First-principles data

formula, space group, method, result, lab value
CdAlGeN3, Cc, HSEsol, calculated direct band gap 2.80 eV; energy relative to the most stable decomposition products 74 meV/atom, -
rhombohedral Ba3Hf2GeO9, R-3m, r2SCANh, calculated direct band gap 5.04 eV; density 7.77 g/cm3; energy relative to the most stable decomposition products 16 meV/atom, -
tetragonal CdGaAlTe4, I-4, HSE, calculated direct band gap 2.13 eV, -
rhombohedral Na2TcCl6, R-3, r2SCAN+rVV10, calculated direct band gap 2.10 eV, -
tetragonal SiO(SO4), I422, r²SCAN, calculated direct band gap 6.34 eV, -
monoclinic Ba4GaTe5, C2/m, HSE, calculated direct band gap 2.18 eV, -
Co2OCl2, I-4m2, r2SCAN+rVV10, calculated direct band gap 1.52 eV, -
rhombohedral CaRhF6, R-3, r²SCAN, calculated direct band gap 0.51 eV, -
monoclinic (PH3)(NH3), Cm, r2SCAN+D4, calculated direct band gap 4.63 eV, -
ZnAl2Se2S2, C2, HSE, calculated direct band gap 3.55 eV; density 3.52 g/cm3; energy relative to the most stable decomposition products 13 meV/atom, -
rhombohedral Mg3TeO6, R3, HSE, calculated direct band gap 5.20 eV, -
CrVO4-type FeVO4, -, r²SCAN, calculated direct band gap 1.71 eV, "FeVO4 (phase I, P-1): band gap = 2.1 eV"